DFT results

[HSEsol] tetragonal GeSi11 in P-4m2, under biaxial strain of +3.6% in the (001) plane (remark: doubtful: the step to a band edge, which was taken from another method's bands, may not hold here): computed energy band gap = 0.48 eV